DFT results

When zirconium diffusing by the vacancy mechanism in cubic RuTi (Pm-3m) (starting from Zr on Ru's site and a vacancy of Ru, whose lowest pair has Zr moved to Ti's site) is calculated with optB86b-vdW on r2SCAN geometries (remark: not checked against measurements; a structure wasn't relaxed in its final electronic state; may not be converged with the cell's size; the host rearranges differently round the pair and the lone vacancy), the binding energy of the solute–vacancy pair (positive values mean binding) is 0.46 eV.